Compound; Case; Functional; Remark; Change in adsorption energy from the clean surface (positive if weaker) [eV]
Ru(PF3) adsorbed on Ru(0001) precovered with 9.8 O per nm²; 1.02 nm² cell; RPBE//rev-vdW-DF2; "the same calculation in rev-vdW-DF2 missed its lab check on clean surfaces; a bond is so stretched that an adsorbate may be little more than its pieces; a ligand is bound by another atom than usual"; 0.89
SiH₄ adsorbed on Mo(110) already carrying 2.9 (CH₃)₃CN adsorbates per square nanometre; A = 1.75 nm²; optB88-vdW//rev-vdW-DF2; "the same calculation in rev-vdW-DF2 missed its lab check on clean surfaces; it may split as it lands; an adsorbed state may be short-lived; the clean surface's cell may differ in width"; 0.16